Simulation summary

PBEsol predicts that an isolated W adatom on Ta(110) with 25% Ni in the top layer (remark: the same calculation in r2SCAN+rVV10 missed its lab check on metal adatoms; the adatom is metastable, as it's lower once it enters or rearranges the surface; the added element's arrangement is assumed) has an adsorption energy from the free atom (negative if bound) of -7.366 eV.
r²SCAN gives the recoil ejection of Ga(OH) from the surface of GaAs(110) terminated by one OH per surface Ga atom and one H per surface As atom (Ga(OH) recoiling as a unit along the outward normal, bound to the surface by 3 Ga–As bonds, its Ga initially 1.94 Å below the uppermost atom, 1.35 nm² supercell at 0 K) a mean length of its Ga-As bonds to the surface (before the kick) of 2.45 Å, a Ga-O bond length within the group (before the kick) of 1.82 Å, a O-H bond length within the group (before the kick) of 0.97 Å, a total Bader charge of the group (before the kick) of 0.45 e, a Bader charge of the kicked Ga (before the kick) of 1.09 e and a mean Bader charge of the As bonded to it (before the kick) of -0.44 e.
B3LYP-D4/C-PCM predicts that the first transition state in the aqueous cleavage of the Si-O bond of Si(OH)F2-OSiH3 (a cluster model of SiO2) by water (no further explicit waters, etchant at 1 mol/L, associative path; at this point: Si-O forms) has a Si-O distance (bond to the leaving group) of 1.612 Å, a magnitude of the imaginary frequency of 133 cm-1, a Si-O distance (forming bond) of 2.310 Å and an angle between the forming bond and the bond to the leaving group of 80 degrees.
optB86b-vdW predicts that 2L MoSSe (SMoSe–SeMoS, AbA BcB stacking) (2 GPa pressure applied perpendicular to the layers, first letter is the lowest site, anion sites in capitals) (remark: not checked against measurements) has an electrostatic potential step (vacuum above minus below) of -60.2 mV, an interlayer shear mode of rigid layers of 24.8 cm-1, an interlayer breathing mode of rigid layers of 42.7 cm-1, a splitting of the top two valence bands at K of 73 meV and a mean electrostatic potential at the upper layer's atoms minus the lower's of -55.5 mV.
r²SCAN+rVV10//rev-vdW-DF2 predicts that the reaction Ru(C2H5)Cp(CO)2* → Ru(cyclo[CCHCHCHCH])(C2H5)(CO)2* + H* on Ru(10-15) precovered with 8.9 O per nm² (simulation cell of 1.69 nm² in the surface plane) (remark: the same calculation in rev-vdW-DF2 missed its lab check on clean surfaces' barriers; the layer has a lower arrangement that the search missed; the layer rearranges into a higher form than its reference, and a lower one may exist; the search may have missed a lower arrangement of the layer) has an energy of the transition state relative to the gas-phase reactant of -1.42 eV.
HSE06 ΔSCF on r²SCAN+rVV10 geometries predicts that a C atom (in C6H17HfN2O2; bonded to 3 H and N; one of 2 alike) of the adsorbed product of the step O-Hf(NEtMe)3* + H2O2 → O-Hf(NEtMe)2(OOH)* + HNEtMe (earlier: Hf(NEtMe)4 binds at O-H and loses NEtMe as HNEtMe) on low-cristobalite SiO2 (101) facet terminated by single silanols at 4.9/nm² (surface concentration Γ = 0.61 nm⁻²) (remark: not checked against measurements; the product may have lower forms) has a core-level C 1s binding-energy shift (relative to C bonded to 3 H and N in gaseous Hf(NEtMe)4, a mean over 4 such atoms) of -0.17 eV.
HISS + one-dimensional multiphonon theory with HSE06 coupling predicts that a Ga dopant on a Zn site adjacent to a vacant O site in B4 OZn (total magnetic moment 0 μB for q = +3 and 1 μB for q = +2, metastable configuration at q = +3) (remark: one charge is never the lowest (negative U); the pair isn't bound at some charges; from an extrapolated curve; near or past the s-wave limit, so it only shows fast capture; such values missed their lab check badly, and real capture can be far faster) has a direct multiphonon capture cross-section at 300 K (electron capture at charge +3) of 5.2e-12 cm².
CCSD(T)//ωB97X-D3(BJ) gives gaseous FeF2(CO)2 (name: dicarbonyldifluoroiron) (remark: not checked against measurements) a vertical ionization energy of 9.23 eV and a vertical electron affinity of 0.42 eV.